Calculated properties

Ni5Ta (space group #189) by PET-OMat-S (machine-learned potential) => Hill-averaged shear modulus G_H 69.45 GPa, isotropic Young's modulus in the Voigt–Reuss–Hill (VRH) scheme 187.9 GPa, elastic stiffness constant C11 306.0 GPa, elastic stiffness constant C12 194.8 GPa, elastic stiffness constant C13 136.8 GPa, elastic stiffness constant C33 364.4 GPa
La2Ag3In (space group Cm) by PET-OMat-S (machine-learned potential) => Hill-averaged shear modulus G_H 15.33 GPa, isotropic Young's modulus in the Voigt–Reuss–Hill (VRH) scheme 41.90 GPa, isotropic Poisson ratio (VRH) 0.367, longitudinal wave speed c_L in a polycrystal 3.062 km s⁻¹, isotropic aggregate V_S 1.405 km s⁻¹, θ_D from the mean sound velocity 160.1 K